At the r2SCAN level, the cesium mercury fluoride CsHgF6 [C2/m] shows a sizes of spin moments (with spin-orbit coupling, Hg) of 0.24 μB.